Simulation summary

crystal	symmetry	system	method	result
Be2ScF7	Cmmm	-	GGA-PBE	formation energy -3.52 eV per atom
CrMoO4	Cmmm, #65	-	r²SCAN+U fit to orders	spin-wave stiffness by the fit to orders 136 meV Å²
RbY2Cl7	C2/m, #12	spin-restricted	r²SCAN	formation energy -2.58 eV per atom
Ac2NiVO6	R-3, #148	-	r²SCAN+U	computed band gap 1.09 eV